harmonic transition-state theory on RPBE//rev-vdW-DF2 gives the reaction Ru(CH3C(CH2)CC(CH2)CH3)(dmpd)* → Ru(dmpd)* + CH3C(CH2)CC(CH2)CH3* on Ru(10-11) (dmpd: 2,4-dimethylpentadienyl) a log10 of the backward rate constant in s⁻¹ (300 °C, per site at unit coverages) of 1.5.

harmonic transition-state theory on optB88-vdW//rev-vdW-DF2 gives the reaction Ir(EtCp)* → Ir(cyclo[C(CH2CH2)CHCHCHCH])* + H* on Ir(100) (remark: the same calculation in rev-vdW-DF2 missed its lab check on barriers; an adsorbate's ring lies on the surface, and has nearly left its metal) a log10 of the backward rate constant in s⁻¹ (300 °C, per site at unit coverages) of 3.7.

harmonic transition-state theory on rev-vdW-DF2 gives the reaction Rh(CH2CHCHCH2)(Cp)* + O* → Rh(CH2CHCHCH2)* + cyclo[CH(O)CHCHCHCH]* on Rh(100) (remark: this method missed its lab check on barriers; only an estimate, as no saddle converged) a log10 of the backward rate constant in s⁻¹ (300 °C, per site at unit coverages) of 1.0.